Simulation summary

| Formula | Space group | System | Theory | Remark | Result |
|---|---|---|---|---|---|
| Cr2VScO6 | R3, no. 146 | Vac_Sc^0, 40-atom host supercell, chemical potentials taken from the elemental phases | r²SCAN+rVV10 | doubtful: it includes the strain energy of another functional's geometry | formation enthalpy 6.20 eV |
| Al3Pt4ScLa2 | C222, no. 21 | Hg_Al (4-fold site), 1 of 9 replaced | DFT-PBEsol | - | electronic DOS in a window of about ±0.4 eV centered on the Fermi energy 0.743 states/eV per atom |
| PtIr3Nb4Ca2 | Amm2, no. 38 | - | PET-OMAD-S (machine-learned potential) | - | formation energy from the elements -0.37 eV per atom |
| Ti6CSb2 | P-62m, no. 189 | V_Sb^0, 27-atom host supercell, chemical potentials taken from the elemental phases | DFT-HSE06 | doubtful: it includes the strain energy of another functional's geometry | formation enthalpy 3.72 eV |
| Pd2ZnIn | Fm-3m | - | DFT-r2SCAN | - | V/N 15.8 Å³/atom |
| ZnRhSr | - | slab model of the (100) surface, thickness ≈ 9 Å, indices referred to the ordered cell, Co substituted for the outermost Rh | DFT-PBEsol | - | mean nearest-neighbor separation 2.560 Å; distance between the outermost atomic planes 6.928 Å; distance from a substituted site to the nearest host atom in the film 2.342 Å |
| SnLa2O5 | Pbam, no. 55 | (010)-oriented surface, 9.7 Å slab | r²SCAN+rVV10 | - | ionisation energy 4.45 eV |
| In3CuCo | P3m1, no. 156 | (11-20)-oriented surface, 8.8 Å slab | DFT (LDA) | - | electronic DOS in a window of about ±0.2 eV centered on the Fermi energy 0.559 states/eV per atom |
| Ga4CaO7 | C2/c, no. 15 | Mo_Ca, 1 of 4 replaced | DFT-PBEsol | doubtful: the moment doesn't fit the electron count, so bands are partly filled on this k-mesh | net spin magnetic moment per cell 3.778 μ_B; largest on-site spin moment 2.240 μ_B |
| Si3Ge2C | Cmc21, no. 36 | - | DFT (LDA) | - | V/N 16.5 Å³/atom |
| ZnFe | P4/mmm, no. 123 | (110)-oriented surface, 10.7 Å slab | HISS | doubtful: the cells may be in different spin or electronic states, so their differences needn't come from the stated change | electronic DOS in a window of about ±0.2 eV centered on the Fermi energy 0.240 states/eV per atom; spin polarisation in the vicinity of the Fermi level -19.36 %; largest on-site spin moment 3.089 μ_B |
| SrPt3Si2 | P6/mmm | Sn substituting for Si, 1 in 12 | DFT-PBEsol | - | electronic DOS in a window of about ±0.4 eV centered on the Fermi energy 0.480 states/eV per atom |
| beta-lanthanum disulfide | - | (100)-oriented surface, 8.0 Å slab | MACE-MPA-0 (machine-learned potential) | - | surface energy σ 0.44 J/m² |
| Ni3Co4 | P63/m, no. 176 | (0001)-oriented surface, 4.0 Å slab | MEAM (force field) | - | surface energy σ 1.68 J/m² |
| Bi2SrLi4 | C2/m, no. 12 | - | DD-RSH-CAM | - | E_onset (α = 10 μm⁻¹) 2.037 eV; reflectance at 589 nm 41.47 %; n(589 nm) 4.536; extinction coefficient at 589 nm 0.592; n(193 nm) 0.823; extinction coefficient at 193 nm 1.944 |
| Ga3MgBa | - | slab model of the (100) surface, ~14 Å thick, outermost Ga replaced by In | DFT-HSE06 | - | calculated E_g 0.00 eV |
| TiZrHf2S8 | Pm, no. 6 | 2D sheet, 2 layers thick | r²SCAN+D3(BJ) | - | calculated direct gap E_g,dir 0.931 eV |
| ZnCd2MgTe4 | Pm, no. 6 | Al_Zn, 1 of 4 replaced | DFT-HSE06 | doubtful | energy of substitution 1.36 eV |
| ZnCuMg4 | I422, no. 97 | - | PET-MAD-S 1.6 (machine-learned potential) | without LO-TO splitting | maximum zone-center phonon frequency (no LO-TO splitting) 270 cm-1 |
| CaSrNF | R3m, no. 160 | (11-20)-oriented surface, 5.4 Å slab | DFT-PBEsol | - | ionisation energy 2.58 eV |
| TlRuF6 | R-3m, no. 166 | (11-20)-oriented surface, 15.5 Å slab | DFT-r2SCAN | - | largest on-site spin moment 1.824 μ_B |
| CdPb3S4 | Imm2, no. 44 | (100)-oriented surface, 4.1 Å slab | PET-MAD-S 1.6 (machine-learned potential) | - | surface energy σ 0.21 J/m² |
| YHf2N3 | P-3m1 | (11-20) surface, 6.5 Å film | PET-OMAD-S (machine-learned potential) | - | surface energy σ 2.59 J/m² |
| YCaB2O6 | R-3, no. 148 | Al_B, 1 of 8 replaced | DFT (LDA) | - | electronic DOS in a window of about ±0.4 eV centered on the Fermi energy 0.529 states/eV per atom |
| Al2GaIn2As5 | C2, no. 5 | - | DFT (LDA) | doubtful: it includes the strain energy of another functional's geometry | formation energy from the elements -0.33 eV per atom |
| WMoGeSi3 | P4/mmm | Fe substituting for W (next to 2 Ge and 8 Si), 1 in 8 | PET-OMat-S (machine-learned potential) | - | energy of substitution 0.95 eV |
| CaSr3O4 | Pm-3m, no. 221 | N_O (next to 6 Sr), 1 of 16 replaced | SevenNet-0 (machine-learned potential) | - | energy of substitution 5.52 eV |
| ZnMgSSe | Cm, no. 8 | Cu_Zn (site 1 of 3), 1 of 9 replaced | vdW-DF2 | - | net spin magnetic moment per cell 0.989 μ_B; largest on-site spin moment 0.282 μ_B |
| Ta3Te2 | I4/mmm, no. 139 | - | rMS-RPBEl | - | electronic DOS in a window of about ±0.2 eV centered on the Fermi energy 0.485 states/eV per atom |
| Au4YCa3 | Im-3m, no. 229 | Na_Ca, 1 of 12 replaced | vdW-DF3-opt1 | - | energy of substitution 1.08 eV |
| AlAg2Ba | - | slab model of the (11-20) surface, thickness ≈ 11 Å, indices referred to the ordered cell, Li substituted for the outermost Ag | DFT-r2SCAN | - | work function Φ 2.99 eV |
| Co3RhMn4 | I4/mmm, no. 139 | (100)-oriented surface, 6.1 Å slab | DFT-PBEsol | - | electronic DOS in a window of about ±0.2 eV centered on the Fermi energy 1.204 states/eV per atom; spin polarisation in the vicinity of the Fermi level 28.36 %; largest on-site spin moment 3.356 μ_B |